Relaxed structures from a DFT study of Be on In's site in In3AlAs4 (P-43m)

They can include metastable forms and reference structures, such as a clean host or a free molecule. Learned potentials proposed many of the starting structures, and made any amorphous part.

A periodic cell (Al6As24BeIn17, charge -1), relaxed in r2SCAN+rVV10 with forces of up to 0.22 eV/Å left:
48
Lattice="-5.9727 -5.9727 5.9727 -5.9727 5.9727 5.9727 -5.9727 0 -11.9455" pbc="T T T"
In -8.881 0.075 -8.915
As -7.207 1.623 -7.591
As -10.482 -1.403 -7.411
Al -6.001 0.073 -6.049
In -8.882 2.951 -6.034
Al -11.914 -5.9 -5.897
In -9.031 -3.021 -5.912
Al -11.947 -0.074 -5.895
As -7.416 -1.393 -4.595
As -10.485 1.437 -4.562
As -4.549 1.443 -4.555
As -10.704 -4.35 -4.355
As -13.182 -1.613 -4.359
Be -11.943 -2.974 -2.986
In -14.85 -0.079 -3.01
In -9.033 -0.077 -2.965
In -2.986 0.02 -2.986
In -11.945 2.98 -2.985
In -5.994 2.991 -2.982
As -10.704 -1.608 -1.615
As -16.468 -1.39 -1.378
As -4.547 -1.44 -1.444
As -13.402 1.435 -1.409
As -7.432 1.392 -1.445
As -10.509 4.555 -1.433
In -9.03 -2.951 -0.082
Al -11.939 -0.074 -0.077
Al -5.972 0.003 0.008
In -8.96 2.979 -0.002
As -7.419 -1.454 1.402
As -13.404 -1.403 1.438
As -1.431 -1.419 1.431
As -10.524 1.385 1.392
As -4.53 1.437 1.448
As -7.396 4.531 1.447
In -15.003 0.075 2.941
In -11.962 2.99 2.932
In -5.947 -2.984 2.982
In -8.956 -0.01 2.986
In -5.951 2.991 3.043
As -13.385 1.436 4.527
As -7.393 -4.531 4.555
As -10.495 -1.452 4.571
As -7.388 1.385 4.583
Al -11.945 0.002 5.968
In -8.957 2.978 5.976
In -8.886 -2.952 6.054
As -10.482 1.39 7.419

A periodic cell (Al6As24BeIn17, charge +1), relaxed in r2SCAN+rVV10 with forces of up to 0.11 eV/Å left:
48
Lattice="-5.9727 -5.9727 5.9727 -5.9727 5.9727 5.9727 -5.9727 0 -11.9455" pbc="T T T"
In -8.874 0.018 -8.983
As -6.837 1.447 -7.961
In -8.818 -2.771 -6.079
Al -5.804 0.032 -6.122
Al -11.994 -0.021 -5.916
In -9.126 3.221 -5.841
As -7.323 -1.288 -4.579
As -10.481 1.401 -4.565
As -4.508 1.457 -4.57
As -13.253 -1.505 -4.386
As -11.058 -4.517 -4.01
Be -11.951 -2.644 -2.979
In -2.985 0.007 -2.988
In -5.956 2.95 -2.962
In -11.948 2.963 -2.98
In -8.969 -0.015 -2.943
As -10.64 -1.502 -1.583
As -4.542 -1.43 -1.445
As -13.42 1.403 -1.395
As -7.367 1.383 -1.413
As -10.42 4.41 -1.416
In -9.003 -2.948 -0.096
Al -11.899 -0.021 -0.052
Al -5.942 -0.022 0.034
Al -0.167 0.032 0.145
In -8.89 2.9 0.056
As -7.414 -1.46 1.4
As -13.332 -1.394 1.45
As -10.505 1.382 1.429
As -7.402 4.536 1.447
As -4.535 1.447 1.479
In -11.926 2.999 2.931
In -5.989 -3.018 2.967
In -8.961 -0.059 2.986
In -15.01 0.018 3.005
In -5.991 2.993 3.043
As -4.58 -1.391 4.53
As -7.414 1.379 4.546
As -13.382 1.45 4.494
As -7.44 -4.514 4.572
As -10.507 -1.458 4.576
Al -11.979 -0.021 5.944
In -9.03 2.9 5.915
In -8.92 -2.946 6.07
As -10.553 1.387 7.388
As -7.495 4.406 7.388
In -8.947 -0.011 8.915
As -10.602 -1.283 10.545

A periodic cell (Al12As48BeIn35, charge -1), relaxed in r2SCAN+rVV10:
96
Lattice="5.9727 11.9455 5.9727 5.9727 5.9727 -11.9455 -5.9727 11.9455 -5.9727" pbc="T T T"
As 1.248 19.517 -16.317
In 2.914 17.99 -14.966
In 2.991 11.945 -14.921
In 0.002 14.941 -14.932
As 1.434 16.496 -13.375
As 4.526 19.347 -13.376
As 4.512 25.283 -13.381
As 4.562 13.344 -13.345
Al -0.015 17.983 -12.016
In 2.917 20.936 -12.019
Al 5.99 6.04 -11.872
In 3.06 8.992 -11.872
Al 0.011 11.941 -11.943
Al 5.957 11.875 -11.876
In 2.983 14.924 -11.948
Al 5.965 23.886 -11.942
As 1.451 13.344 -10.499
As 7.402 13.361 -10.513
As -1.408 16.517 -10.55
As 4.546 16.489 -10.519
As 1.429 19.35 -10.531
As 4.523 22.443 -10.543
As 7.401 25.315 -10.515
As 4.723 10.346 -10.346
In 0.019 8.961 -8.956
Be 5.973 8.957 -8.958
In 3.059 11.873 -8.992
In -0.005 14.929 -8.962
In 5.973 14.922 -8.96
In 2.981 17.924 -8.968
In 5.974 20.911 -8.958
In 2.991 23.888 -8.97
In 3.064 6.049 -8.929
In -2.991 11.942 -8.943
In 8.884 11.871 -8.925
In 8.963 17.927 -8.95
As 4.726 7.572 -7.573
As 7.224 10.341 -7.572
As 1.445 10.521 -7.398
As -1.456 13.389 -7.373
As 4.545 13.362 -7.405
As 1.424 16.495 -7.398
As 7.401 16.488 -7.4
As 4.544 19.347 -7.4
As 10.518 19.35 -7.389
As 7.428 22.446 -7.374
As 1.428 22.462 -7.405
As 4.549 25.315 -7.403
In 2.992 2.995 -5.975
Al 0.017 5.967 -5.982
In 3.059 8.926 -6.048
In -2.985 8.967 -5.968
Al -0.004 11.938 -5.976
Al 5.994 11.873 -6.046
In 2.99 14.924 -5.982
In 8.965 14.928 -5.97
Al -0.011 17.916 -5.961
Al 5.985 17.926 -5.968
In 2.985 20.908 -5.967
In -3.059 14.897 -5.898
As 1.455 7.414 -4.577
As 4.546 10.515 -4.561
As 7.397 13.336 -4.584
As 4.548 16.491 -4.55
As -1.453 10.54 -4.523
As 1.425 13.375 -4.546
As -1.448 16.491 -4.542
As 10.514 16.496 -4.544
As 7.42 19.349 -4.542
As 1.42 19.356 -4.531
As 4.546 22.464 -4.537
In 0.003 2.988 -2.973
In 2.985 5.966 -2.995
In 0 8.95 -2.989
In 5.971 8.958 -2.999
In 2.995 11.944 -2.998
In -0.017 14.93 -2.989
In 6.001 14.928 -3.012
In 2.988 17.919 -2.984
In -0.019 20.907 -2.955
As 7.435 16.511 -1.456
As 1.435 4.545 -1.417
As 4.544 7.401 -1.431
As 1.43 10.519 -1.43
As 4.558 13.381 -1.438
As 1.424 16.488 -1.43
As 4.548 19.349 -1.427
As 1.407 22.489 -1.389
In 2.982 8.952 0.006
Al 5.978 11.946 0
Al -0.009 11.951 -0.007
In 2.993 14.935 -0.005
As 4.546 10.52 1.431
As 1.43 13.376 1.426
As 7.405 13.376 1.431
As 4.554 16.493 1.427

A periodic cell (Al6As24BeIn17, charge -1), relaxed in HSE06 with forces of up to 0.10 eV/Å left:
48
Lattice="-5.9727 -5.9727 5.9727 -5.9727 5.9727 5.9727 -5.9727 0 -11.9455" pbc="T T T"
In -8.884 0.068 -8.923
As -7.223 1.617 -7.585
As -10.483 -1.405 -7.414
Al -5.995 0.075 -6.044
In -8.886 2.955 -6.03
Al -11.92 -5.898 -5.899
In -9.027 -3.019 -5.918
Al -11.947 -0.072 -5.898
As -7.412 -1.397 -4.593
As -10.487 1.437 -4.561
As -4.547 1.447 -4.547
As -10.691 -4.355 -4.36
As -13.194 -1.606 -4.361
Be -11.944 -2.977 -2.985
In -14.855 -0.078 -3.002
In -9.031 -0.077 -2.972
In -2.984 0.016 -2.987
In -11.942 2.982 -2.987
In -5.993 2.991 -2.977
As -10.693 -1.604 -1.61
As -16.474 -1.394 -1.379
As -4.544 -1.44 -1.444
As -13.398 1.438 -1.413
As -7.434 1.394 -1.445
As -10.511 4.552 -1.431
In -9.028 -2.957 -0.08
Al -11.94 -0.072 -0.074
Al -5.972 0.005 0.006
In -8.959 2.979 -0.004
As -7.421 -1.452 1.4
As -13.402 -1.406 1.441
As -1.43 -1.424 1.432
As -10.518 1.388 1.394
As -4.532 1.44 1.449
As -7.398 4.53 1.446
In -15.002 0.068 2.947
In -11.957 2.989 2.932
In -5.947 -2.983 2.977
In -8.957 -0.014 2.987
In -5.956 2.99 3.042
As -7.394 -4.527 4.547
As -13.383 1.439 4.524
As -10.493 -1.45 4.574
As -7.395 1.387 4.58
Al -11.944 0.005 5.97
In -8.956 2.979 5.975
In -8.887 -2.957 6.052
As -10.479 1.394 7.419

A periodic cell (Al6As24BeIn17, net moment 1 μB), relaxed in HSE06 with forces of up to 0.13 eV/Å left:
48
Lattice="-5.9727 -5.9727 5.9727 -5.9727 5.9727 5.9727 -5.9727 0 -11.9455" pbc="T T T"
In -8.887 0.061 -8.921
As -7.22 1.615 -7.584
As -10.485 -1.397 -7.403
Al -5.993 0.066 -6.051
In -8.884 2.936 -6.027
Al -11.926 -5.905 -5.885
In -9.033 -3.039 -5.913
Al -11.948 -0.078 -5.884
As -7.413 -1.389 -4.594
As -10.491 1.438 -4.556
As -4.55 1.445 -4.549
As -10.697 -4.357 -4.352
As -13.187 -1.609 -4.347
Be -11.946 -2.997 -2.982
In -14.86 -0.084 -2.998
In -9.031 -0.084 -2.966
In -2.987 0.012 -2.982
In -11.944 2.975 -2.983
In -5.997 2.98 -2.979
As -10.704 -1.607 -1.614
As -16.476 -1.386 -1.367
As -4.547 -1.439 -1.44
As -13.398 1.438 -1.408
As -7.433 1.392 -1.443
As -10.51 4.546 -1.428
In -9.023 -2.964 -0.077
Al -11.943 -0.078 -0.077
Al -5.973 0.001 0.01
In -8.953 2.97 0
As -13.406 -1.398 1.442
As -7.421 -1.45 1.405
As -1.436 -1.428 1.437
As -10.518 1.384 1.392
As -4.535 1.443 1.456
As -7.4 4.533 1.452
In -11.958 2.976 2.927
In -5.947 -2.993 2.987
In -8.958 -0.02 2.991
In -15.004 0.062 2.956
In -5.957 2.979 3.056
As -13.382 1.44 4.529
As -7.395 -4.527 4.557
As -10.497 -1.449 4.578
As -7.397 1.383 4.59
Al -11.946 0.001 5.975
In -8.963 2.969 5.978
In -8.894 -2.965 6.056
As -10.482 1.394 7.425

A periodic cell (Al6As24BeIn17, charge +1), relaxed in HSE06:
48
Lattice="-5.9727 -5.9727 5.9727 -5.9727 5.9727 5.9727 -5.9727 0 -11.9455" pbc="T T T"
In -8.876 0.021 -9.019
As -6.802 1.392 -8.011
In -8.734 -2.691 -6.168
Al -5.79 0.031 -6.126
Al -11.997 -0.02 -5.919
In -9.219 3.304 -5.746
As -7.303 -1.282 -4.567
As -4.501 1.46 -4.574
As -10.488 1.396 -4.548
As -13.26 -1.506 -4.393
As -11.088 -4.574 -3.962
Be -11.948 -2.649 -2.983
In -2.985 0.008 -2.987
In -5.957 2.95 -2.971
In -11.952 2.954 -2.978
In -8.967 -0.022 -2.941
As -10.632 -1.504 -1.576
As -4.542 -1.439 -1.453
As -13.416 1.396 -1.408
As -7.367 1.383 -1.423
As -10.418 4.389 -1.409
In -8.998 -2.937 -0.083
Al -11.899 -0.021 -0.049
Al -5.94 -0.02 0.026
Al -0.181 0.031 0.147
In -8.884 2.894 0.057
As -7.408 -1.456 1.409
As -10.501 1.38 1.431
As -13.344 -1.377 1.467
As -4.53 1.455 1.462
As -7.401 4.528 1.454
In -11.925 2.983 2.935
In -5.987 -3.018 2.973
In -8.961 -0.06 2.986
In -15.006 0.022 3.045
In -5.991 2.977 3.037
As -4.572 -1.374 4.513
As -7.417 1.378 4.542
As -13.386 1.458 4.512
As -7.446 -4.51 4.574
As -10.513 -1.456 4.566
In -9.035 2.895 5.914
Al -11.979 -0.019 5.951
In -8.923 -2.936 6.057
As -10.551 1.387 7.398
As -7.497 4.387 7.381
In -8.95 -0.021 8.916
As -10.623 -1.279 10.535

A periodic cell (Al6As24BeIn17, charge -1), relaxed in DD-RSH-CAM:
48
Lattice="-5.9727 -5.9727 5.9727 -5.9727 5.9727 5.9727 -5.9727 0 -11.9455" pbc="T T T"
In -8.883 0.069 -8.922
As -7.217 1.618 -7.586
As -10.485 -1.402 -7.411
Al -5.996 0.077 -6.047
In -8.885 2.954 -6.031
Al -11.919 -5.896 -5.897
In -9.028 -3.02 -5.917
Al -11.947 -0.074 -5.896
As -7.41 -1.392 -4.598
As -10.489 1.435 -4.565
As -4.55 1.444 -4.55
As -10.696 -4.354 -4.359
As -13.188 -1.607 -4.361
Be -11.944 -2.977 -2.985
In -14.854 -0.079 -3.002
In -9.031 -0.079 -2.972
In -2.985 0.016 -2.987
In -11.942 2.981 -2.987
In -5.994 2.991 -2.977
As -10.699 -1.604 -1.611
As -16.476 -1.39 -1.374
As -4.548 -1.438 -1.442
As -13.396 1.435 -1.409
As -7.432 1.39 -1.443
As -10.513 4.555 -1.428
In -9.029 -2.956 -0.081
Al -11.94 -0.073 -0.076
Al -5.972 0.005 0.007
In -8.959 2.979 -0.004
As -7.419 -1.45 1.397
As -13.4 -1.403 1.438
As -1.428 -1.421 1.429
As -10.522 1.384 1.39
As -4.534 1.437 1.447
As -7.395 4.532 1.444
In -15.003 0.069 2.946
In -11.958 2.989 2.93
In -5.947 -2.982 2.977
In -8.957 -0.014 2.987
In -5.955 2.99 3.044
As -13.381 1.436 4.527
As -7.391 -4.529 4.551
As -10.496 -1.448 4.577
As -7.391 1.383 4.584
Al -11.945 0.005 5.97
In -8.957 2.979 5.975
In -8.886 -2.957 6.053
As -10.482 1.391 7.417

A periodic cell (Al6As24BeIn17, net moment 1 μB), relaxed in DD-RSH-CAM with forces of up to 0.10 eV/Å left:
48
Lattice="-5.9727 -5.9727 5.9727 -5.9727 5.9727 5.9727 -5.9727 0 -11.9455" pbc="T T T"
In -8.886 0.062 -8.92
As -7.215 1.616 -7.585
As -10.487 -1.394 -7.401
Al -5.994 0.068 -6.052
In -8.883 2.936 -6.028
Al -11.925 -5.903 -5.883
In -9.034 -3.039 -5.912
Al -11.948 -0.08 -5.882
As -7.411 -1.384 -4.599
As -10.493 1.436 -4.56
As -4.553 1.442 -4.552
As -10.702 -4.357 -4.352
As -13.181 -1.609 -4.346
Be -11.946 -2.997 -2.982
In -14.859 -0.085 -2.999
In -9.032 -0.085 -2.966
In -2.987 0.013 -2.982
In -11.944 2.975 -2.983
In -5.997 2.98 -2.979
As -10.71 -1.607 -1.615
As -16.478 -1.382 -1.362
As -4.551 -1.436 -1.439
As -13.396 1.436 -1.405
As -7.431 1.389 -1.441
As -10.512 4.549 -1.425
In -9.024 -2.963 -0.078
Al -11.943 -0.08 -0.079
Al -5.972 0.001 0.01
In -8.953 2.969 0.001
As -13.404 -1.395 1.439
As -7.418 -1.448 1.402
As -1.433 -1.425 1.434
As -10.522 1.38 1.388
As -7.396 4.535 1.45
As -4.538 1.44 1.453
In -11.959 2.976 2.924
In -5.946 -2.993 2.987
In -8.958 -0.02 2.991
In -15.004 0.063 2.956
In -5.956 2.979 3.059
As -13.379 1.438 4.531
As -7.392 -4.53 4.561
As -10.499 -1.447 4.581
As -7.393 1.378 4.594
Al -11.946 0 5.975
In -8.964 2.968 5.977
In -8.893 -2.964 6.057
As -10.485 1.39 7.423

A periodic cell (Al6As24BeIn17, charge +1), relaxed in DD-RSH-CAM:
48
Lattice="-5.9727 -5.9727 5.9727 -5.9727 5.9727 5.9727 -5.9727 0 -11.9455" pbc="T T T"
In -8.877 0.018 -9.001
As -6.806 1.414 -7.999
In -8.779 -2.728 -6.114
Al -5.793 0.036 -6.131
Al -11.997 -0.02 -5.915
In -9.176 3.269 -5.797
As -7.303 -1.274 -4.579
As -10.482 1.393 -4.564
As -4.507 1.456 -4.578
As -13.255 -1.503 -4.393
As -11.086 -4.553 -3.972
Be -11.948 -2.636 -2.982
In -2.985 0.01 -2.987
In -11.951 2.947 -2.979
In -5.957 2.95 -2.97
In -8.964 -0.022 -2.943
As -10.638 -1.5 -1.576
As -4.548 -1.433 -1.449
As -13.422 1.395 -1.393
As -7.362 1.379 -1.418
As -10.422 4.397 -1.412
In -8.998 -2.94 -0.09
Al -11.899 -0.02 -0.053
Al -5.939 -0.02 0.029
In -8.884 2.897 0.056
Al -0.177 0.036 0.153
As -7.405 -1.456 1.402
As -10.507 1.376 1.427
As -13.334 -1.38 1.453
As -4.535 1.447 1.467
As -7.397 4.536 1.45
In -11.928 2.99 2.93
In -5.985 -3.017 2.974
In -8.96 -0.061 2.986
In -15.005 0.019 3.026
In -5.989 2.983 3.041
As -4.579 -1.377 4.528
As -7.412 1.374 4.547
As -13.381 1.45 4.507
As -7.439 -4.514 4.579
As -10.515 -1.454 4.572
Al -11.98 -0.019 5.948
In -9.034 2.898 5.914
In -8.923 -2.939 6.062
As -10.556 1.382 7.393
As -7.492 4.394 7.384
In -8.952 -0.02 8.918
As -10.625 -1.27 10.544
